{"formula": "bare Ir(111)", "case": "surface Ir atom (bonded to 9 Ir, and to Mo of the adsorbate; 0.2 Å above the adsorbate-free surface's top heavy atom) beside intact adsorbed MoF6, coverage 0.98 per nm²", "xc": "PBEsol ΔSCF on r2SCAN+rVV10 geometries", "remark": "its lab check passed, but had no case like this; partly dissociated, with a bond stretched by over 18%", "binding energy Eb of the iridium 4f7/2 level with respect to the Fermi energy after calibration to one experimental line [eV]": 60.63, "Ir 4f7/2 chemical shift referenced to the substrate's own Ir 4f7/2 line [eV]": -0.18}